{"compound": "FeYSi", "space_group": "No. 129", "method": "DFT (LDA)", "theoretical Eg [eV]": 0.00}
{"compound": "PtKO6I", "space_group": "No. 149", "method": "MACE-MPA-0+D3(BJ) (machine-learned potential)", "G_VRH [GPa]": 27.46, "Hill Young's modulus EH [GPa]": 70.17, "stiffness matrix element C11 [GPa]": 142.5, "stiffness matrix element C12 [GPa]": 57.44, "stiffness matrix element C13 [GPa]": 26.13, "stiffness matrix element C33 [GPa]": 49.19}
{"compound": "Ac4AsPH4Br2", "space_group": "No. 12", "method": "DFT-r2SCAN", "average ε∞": 6.629, "directionally averaged long-wavelength refractive index": 2.575}
{"compound": "ordered W0.5Mo1.5Nb", "space_group": "No. 123", "method": "DFT-PBEsol", "formation energy [eV per atom]": -0.10}
{"compound": "Zn5Cd2BeSe8", "space_group": "No. 160", "method": "DFT-PBEsol", "average electron effective mass [mₑ]": 0.09}
{"compound": "Al3AgAs2Te2", "space_group": "No. 115", "method": "MGGAC", "hole conductivity effective mass (directional harmonic mean) [mₑ]": 0.743}
{"compound": "ordered Ga0.4Al0.6As", "space_group": "No. 8", "method": "HSE03", "wavenumber of the lowest-lying optical phonon at the Brillouin zone centre (negative if imaginary) [cm-1]": 75.54}
{"compound": "SrRa3Se4", "space_group": "No. 65", "method": "DFT (LDA)", "V/N [Å³/atom]": 35.3}